| Formula | Space group | System | Theory | Remark | Result |
|---|---|---|---|---|---|
| hydroxylated wurtzite ZnO(10-10) (OH_t 3.0 nm⁻², OH_br 3.0 nm⁻², H2O 3.0 nm⁻²) | - | N atom (in C4H12NSi; bonded to 2 C and Si) of the adsorbed product of the step O-H* + SiH2(NEt2)2 → O-SiH2(NEt2)* + HNEt2, adsorbed at a surface density of 0.75 × 10¹⁴ per cm² | r2SCAN ΔSCF on r2SCAN+rVV10 geometries | not checked against measurements; the product may have lower forms | core-level N 1s binding-energy shift relative to N bonded to 2 C and Si in gaseous SiH2(NEt2)2 -0.82 eV; initial-state part of the N 1s shift (relative to N bonded to 2 C and Si in gaseous SiH2(NEt2)2) 0.06 eV; final-state (screening) part of the N 1s shift (relative to N bonded to 2 C and Si in gaseous SiH2(NEt2)2) -0.88 eV |
| Al2O3 on GaN(0001) | - | N atom (bonded to 4 Ga at 1.90 to 2.00 Å; 2.5 Å from the defect's centre; 1.6 Å into the GaN from the interface at the Ga face (0001) of GaN) at interstitial H (charge -1; 0.1 Å into the amorphous Al2O3 from the interface at the Ga face (0001) of GaN) in a stack | r2SCAN ΔSCF on HSE06 geometries | atoms' shifts narrowly missed their lab check; one small model of the interface; the glass has partly ordered | ΔBE(N 1s) vs. the interior average of defect-free GaN -0.92 eV |
| SiO2 on Si3N4 | - | N atom (bonded to 4 Si at 1.84 to 2.01 Å; 4.4 Å from the defect's centre; 5.3 Å into the amorphous Si3N4 from the other interface) at an N vacancy (charge +1; 6.2 Å into the amorphous Si3N4 from the interface) in a stack | r2SCAN ΔSCF on HSE06 geometries | atoms' shifts narrowly missed their lab check; one small model of the interface | N 1s CLS vs. the same atom with the defect absent 1.69 eV |
| h-boron nitride | P63/mmc | Al substitutional on B neighboring a B-on-N antisite defect, at the measured lattice, charge +2, atom: N with 4 B at 1.54 to 1.63 Å, 1.6 Å from the defect | HSE06 ΔSCF on r2SCAN geometries | such values missed their lab check | N 1s core-level shift relative to the perfect crystal 3.19 eV |